Simulation summary

| Compound | Case | Functional | Remark | Result |
|---|---|---|---|---|
| Ge(111), with one H on each top Ge atom, after adsorbing 21.7 O per nm² | 1.25 nm² cell | r2SCAN+rVV10 | a rebuilt layer, which a real surface needn't reach | mean QTAIM charge of added O bound to 1 Ge and 1 H -1.24 e; mean Ge–O bond length for added O bonded to 1 Ge and 1 H 1.744 angstrom; O–H bond length averaged over added O with 1 Ge and 1 H neighbours 0.981 angstrom |
| CdTe (F-43m) with As on 1.56% of the Te sites (2.3×10²⁰ cm⁻³) | periodic array of neutral dopants, at the undoped r2SCAN+rVV10 lattice, no spin-orbit coupling | LAK on r2SCAN geometries | not checked against measurements | Fermi energy below the valence band edge for jellium doping of the pure host to the same hole density 0.080 eV |
| near-interface indium dangling bond (backed by two arsenic atoms and one oxygen atom) in a stack of HfO2 on indium-terminated InAs(001) | 0.3 Å into the InAs from interface 1, the upper cation-terminated (001) face of InAs against HfO2, total charge 0, reaction: among the atoms of In• + HF, a step that breaks As-In and F-H and forms As-H | HISS | one path at one site in one model; not checked against measurements | final-state energy relative to the isolated neutral dangling bond and gas-phase HF -0.48 eV |
| AlP (F-43m) with Si on 1.56% of the P sites (3.8×10²⁰ cm⁻³) | periodic array of neutral dopants, at the undoped r2SCAN lattice, site symmetry -43m, no spin-orbit coupling | r2SCAN meta-GGA | not checked against measurements; another form is close in energy, and other methods may prefer it; its carriers are neither clearly free nor bound; the valence band edge is ill-defined | calculated center of gravity of the majority-spin in-gap impurity band relative to the valence-band maximum 0.08 eV; calculated bottom of the majority-spin impurity band in the band gap, measured from the valence band maximum -0.05 eV; calculated energy above Ev of the top of the majority-spin impurity band in the band gap 0.18 eV; occupancy of the majority-spin in-gap impurity band 99 %; proportion of the impurity-induced majority-spin gap states residing on silicon 16 %; in-gap IB weight on the NN atoms of Si (majority spin, ↑) 12 % |
| non-crystalline In-Zn oxide of metal composition In:Zn = 1:3 | In atom (with a share of the trapped electrons; neighbours O at 2.12, 2.18, 2.28 and 2.30 Å; nearest metal Zn at 2.86 Å; 1.71 Å from the defect) at an O vacancy with one H 2.4 Å away (charge -1; as H on metal; the missing O was bonded to 1 In and 3 Zn; the metals nearest to the vacant site are In at 1.7 Å, Zn at 1.8 Å, Zn at 2.0 Å, Zn at 2.3 Å and In at 3.3 Å) | r2SCAN ΔSCF | not checked against measurements; a learned potential made the glass; it may ionize in a larger cell; metals trap two of the electrons, and in HSE06 such forms are almost never as stable as charge +1; without the cell's charged background, about 0.2 eV higher per unit of positive charge | In 3d core-level binding energy shift relative to the In average in the defect-free film -0.86 eV |
| bare Au(111) | band of the symmetric C-H stretch of CH3 bonded to N (2 modes per cell) at the reacting site after the step SiMe3(NMe2) → SiMe3* + NMe2*, 1.2 nm² cell | r2SCAN+rVV10 | not checked against measurements; the real surface's full reconstruction is left out; the product may have lower forms | IR intensity per cell from the dynamic dipole normal to the surface 24 km/mol |
| cyclohexa-1,3-diene on Mo(110) bearing 2.9 preadsorbed (CH3)3CN per square nanometre | 1.75 nm² cell, chd: 1,3-cyclohexadiene | rev-vdW-DF2 | - | Bader charge on the adsorbate (net) -1.07 e; work function shift upon adsorption -0.25 eV; ω_max of the adsorbate (harmonic) 2905 1/cm |
| amorphous phase of In-Ga-Zn-O with 10:1:1 cation stoichiometry | O atom (of those within 4 Å) whose 1s level changes most at an O vacancy holding one H (charge +1) | r2SCAN meta-GGA | such values missed their lab check; a learned potential made the glass; some sites aren't minima in HSE06 | average magnitude of C_Q = e²qQ/h for ¹⁷O across 21 sites 3.42 MHz; minimum magnitude of the ¹⁷O quadrupolar coupling constant C_Q over 21 sites 1.37 MHz; max abs(C_Q) of ¹⁷O over 21 sites 5.88 MHz; ¹⁷O C_Q magnitude std. dev. (1σ, 21 sites) 1.61 MHz; size of the quadrupole coupling C_Q of ¹⁷O, mean over the 7 sites where it's bonded to 3 In 4.97 MHz; size of the quadrupole coupling C_Q of ¹⁷O, mean over the 4 sites where it's bonded to 4 In 2.24 MHz |